We ran HSE12s on monoclinic Sr2BiSbO4BrCl (Pm, monoclinic) and found that its calculated bandgap is 4.6 eV.
When triclinic C6Al2Cl10N2S4 (P-1, triclinic) (P = 1.5 GPa) is calculated with GLLB-SC (remark: doubtful), the orientationally averaged effective hole mass (harmonic average) is 4.298 m0.
We ran DFT-PBEsol on trigonal Ca3Sc3Sn2TaO14 (P321, trigonal) and found that its electron effective mass is 0.55 m0.
When tetragonal NaHg2GaO4 (I-42m, tetragonal) is calculated with DFT-PBEsol (remark: doubtful), the unit-cell edge length c is 8.886 angstrom.
We ran DFT (LDA) on alpha-cristobalite GeO2 (P41212, tetragonal) (-1.6% [110] uniaxial strain) and found that its orientationally averaged effective hole mass (harmonic average) is 2.266 m0, its strain energy is 0.397 meV atom⁻¹ and its uniaxial stress (+ tensile, − compressive) is -0.547 GPa.
We ran PET-OMat-S (machine-learned potential) on BaAu3Ni2 (P6/mmm) and found that its bulk modulus B is 93 GPa.
When cubic Mo4Ag3O12 (Im-3, cubic) is calculated with SevenNet-0 (machine-learned potential), the lowest Γ-point phonon frequency excluding acoustic modes (imaginary reported as negative) is -368.8 1/cm.
When tetragonal RbNa2VO4 (I-42m, tetragonal) (constrained to the KNa2VO4 lattice) is calculated with SCAN+rVV10, the electron effective mass is 2.25 m0.